Calculated properties

Crystal, Symmetry, Theory, Result
MgCN2, R-3m, r²SCAN, rms displacement along one axis at 0 K (Mg) 0.053 Å; rms displacement along one axis at 0 K (C) 0.055 Å; rms displacement along one axis at 0 K (N) 0.059 Å
La6Cu6O17, P312, r²SCAN, rms displacement along one axis at 0 K (La) 0.033 Å; rms displacement along one axis at 0 K (Cu) 0.038 Å; rms displacement along one axis at 0 K (O) 0.061 Å
brookite TiO2, Pbca, r²SCAN, rms displacement along one axis at 0 K (Ti) 0.040 Å; rms displacement along one axis at 0 K (O) 0.054 Å
Ba3Sr2CaTe6, C2/m, r2SCAN+rVV10, rms displacement along one axis at 0 K (Ba) 0.041 Å; rms displacement along one axis at 0 K (Sr) 0.045 Å; rms displacement along one axis at 0 K (Ca) 0.058 Å; rms displacement along one axis at 0 K (Te) 0.042 Å